crystal; symmetry; system; theory; remark; result
cubic Zn₃BeTe₄; P-43m, no. 215; +1.5% biaxial strain parallel to (111); TASK; -; calculated smallest valence-to-conduction band gap at the same k-point 2.914 eV
hexagonal Ag₂K₂SeTe; P-6m2, no. 187; -; DFT (PBEsol); -; K_0 29 GPa
orthorhombic Mg₂CaSe₃; Immm, no. 71; -; DFT (r2SCAN); without LO-TO splitting; ω_max(Γ) 245 1/cm
tetragonal TiHfGe; I4/mmm, no. 139; -; SevenNet-l3i5 (machine-learned potential); without LO-TO splitting; ω_max(Γ) 265 1/cm
monoclinic Pb₂AgBr₅; C2/c, no. 15; -; DFT (r2SCAN); without LO-TO splitting; ω_max(Γ) 135 1/cm
monoclinic Al₂Cu₂Rh; Cm, no. 8; -; r2SCAN+rVV10+SOC; -; formation enthalpy -0.47 eV/atom
Ag3VTe4; P-43m; +1% biaxial strain in the (110) plane; hybrid DFT (HSE06); -; calculated energy gap 1.33 eV
trigonal Al₂GaBP₄; P3m1, no. 156; +0.5% biaxial strain parallel to (0001); DFT (r2SCAN); -; "E(ε) − E(0) 0.590 meV/atom; mean in-plane stress (negative in compression) 1.063 GPa"
tetragonal RaTe₃; P-42₁m, no. 113; -; PBEsol+SOC; -; "single-crystal elastic constant C33 44.71 GPa; single-crystal elastic constant C44 30.24 GPa; Voigt-Reuss-Hill Poisson ratio ν_VRH 0.228; polycrystalline longitudinal sound velocity 2.782 km/s; polycrystalline shear wave velocity 1.652 km/s; Debye characteristic temperature from elastic data 167.3 K"
H3OBr; R3m; -; rVV10; "doubtful: it relaxed to a cell whose proportions differ from the given one's by over 8%; without LO-TO splitting"; ω_max(Γ) 2834 1/cm
rhombohedral Cd₃ZnO₈; R-3, no. 148; -; DFT (PBEsol); -; ε(0) 10.9
monoclinic AlZn₂Ti₃; P2/m, no. 10; -; WC; -; average DOS within approximately ±0.4 eV of the Fermi level 0.935 states/eV per atom
Heusler ZrNi2In; Fm-3m; -; AM05; -; min. optical phonon freq. at Γ (imag. as negative) 109.3 1/cm
orthorhombic GaScN₂; Cmmm, no. 65; -; hybrid DFT (HSE06); -; calculated smallest valence-to-conduction band gap at the same k-point 2.232 eV
tetragonal PtHfO₄; I4₁md, no. 109; -; SevenNet-l3i5 (machine-learned potential); -; volume 12.1 Å3/atom
orthorhombic Ga₅NP₄; Imm2, no. 44; in the unit cell of Al₅NP₄; hybrid DFT (HSE06); -; calculated energy gap 1.09 eV